| compound | case | functional | remark | result |
|---|---|---|---|---|
| one HCl molecule on a suspended pristine bilayer of hexagonal SiO₂ | at the equilibrium physisorption geometry | r2SCAN+rVV10 | - | computed Eg at Γ (84-atom periodic sheet) 5.77 eV |
| one H2 molecule on free-standing monolayer h-BN with a single N vacancy | the relaxed defect's two sides differ, and one is called the upper, in its physisorption well on the upper side | r2SCAN+rVV10 | the molecule can also react with the sheet | computed Eg at Γ (71-atom periodic sheet) 1.51 eV |